rev-vdW-DF2 run on W2HfMoSe8 (P1) finished: alloy formation enthalpy from the Cm parent compounds WMoSe4 and WHfSe4 = 26.74 meV/atom